Re3Se4Br in P2_1/c, monoclinic, gap: G0W0, wavelength: 589, thickness: 500 by G₀W₀@r²SCAN -> calculated target G0W0 bandgap for the scissors-shifted spectrum 2.24 eV
benitoite-type BaSi4O9, gap: G0W0, wavelength: 193, thickness: 500 by G₀W₀@r²SCAN -> calculated target G0W0 bandgap for the scissors-shifted spectrum 7.65 eV